With PBEsol, we obtain for LaPd2B2C in I4/mmm a density of states within about 0.2 eV of the Fermi energy of 0.372 states/eV per atom, a directionally averaged bare plasma frequency of 4.788 eV, an ab-plane unscreened plasma frequency of 4.971 eV, a c-axis Drude plasma frequency of 4.399 eV, a (ρλ)_avg over directions of 12.56 10⁻¹⁶ Ω m² and a basal-plane ρλ of 11.21 10⁻¹⁶ Ω m². Calculations on MgZr2Rh in P4mm (at 6 GPa) with HISS yield a density of states within about 0.2 eV of the Fermi energy of 0.360 states/eV per atom and a Fermi velocity averaged over the Fermi surface of 5.032 10⁵ m/s. With HSE06, we obtain for VRh in P2/m ((001)-plane biaxial strain: +2%) a density of states within about 0.2 eV of the Fermi energy of 0.382 states/eV per atom, a strain energy of 12.18 meV/atom and a half-trace of the in-plane stress tensor (compression negative) of 7.056 GPa. Calculations on Pb₂TiNbO₆ in P4/mmm with PBEsol+U yield a density of states within about 0.2 eV of the Fermi energy of 0.257 states/eV per atom. Calculations on Ti₃MoCN in Imm2 with HISS yield a density of states within about 0.2 eV of the Fermi energy of 0.292 states/eV per atom. Calculations on CaNi₂AgZn₂ in P-3m1 (at the lattice parameters of CaAu₂AgZn₂) with AM05 yield a density of states within about 0.2 eV of the Fermi energy of 0.579 states/eV per atom. Calculations on AsP in P-3m1 (at 4 GPa) with TM yield a density of states within about 0.2 eV of the Fermi energy of 0.161 states/eV per atom and a Fermi velocity averaged over the Fermi surface of 8.370 10⁵ m/s. With PBEsol, we obtain for TiNbSiC in P-3m1 a density of states within about 0.2 eV of the Fermi energy of 0.385 states/eV per atom, a Voigt–Reuss–Hill shear modulus of 114.2 GPa, a VRH-averaged elastic modulus E of 286.5 GPa, an elastic tensor component C11 of 298.9 GPa, an elastic tensor component C12 of 114.4 GPa and an elastic tensor component C13 of 148.7 GPa. Calculations on Gd₃AlC in Pm-3m ((001)-plane biaxial strain: -2.4%) with PBEsol yield a density of states within about 0.2 eV of the Fermi energy of 0.525 states/eV per atom, a spin polarization around the Fermi energy of -16.70 %, a largest atomic spin magnetic moment of 6.939 μ_B, a strain energy of 15.00 meV/atom and a half-trace of the in-plane stress tensor (compression negative) of -4.501 GPa. Calculations on ordered Sn₀.₅Si₀.₅Pb₃ in P3m1 with optB88-vdW yield a density of states within about 0.2 eV of the Fermi energy of 0.356 states/eV per atom. Calculations on VSn in I4/mmm with r2SCAN yield a density of states within about 0.2 eV of the Fermi energy of 0.726 states/eV per atom, a Fermi velocity averaged over the Fermi surface of 3.158 10⁵ m/s, a directionally averaged bare plasma frequency of 3.441 eV, an ab-plane unscreened plasma frequency of 4.069 eV, a c-axis Drude plasma frequency of 1.553 eV and a (ρλ)_avg over directions of 15.07 10⁻¹⁶ Ω m². With r2SCAN+SOC, we obtain for Ga₃SbNAs₃ in Amm2 (at the lattice parameters of Ga₃AlNAs₃) a density of states within about 0.2 eV of the Fermi energy of 0.310 states/eV per atom.